compound  system  theory  remark  mean metal–ligand bond length of surface NH species attached to 3 metal centres [Å]  average Bader charge on surface NH groups coordinated to 3 metal atoms [e]  ⟨dM–NH2⟩ for 1-coordinate surface NH2 [Å]  average Bader charge of surface NH2 bonded to 1 cation [e]  mean d(M–O_3c) at the surface [Å]  average Bader charge on surface O atoms bonded to 3 cations [e]
free-standing (110) slab of polar orthorhombic (Pca21) HfO2 with 8 cation layers  P ∥ c, 3 × (O → NH) per face, 36 Å² cell  r²SCAN+rVV10  not checked against measurements  2.19  -1.20  2.07  -0.63  2.10  -1.33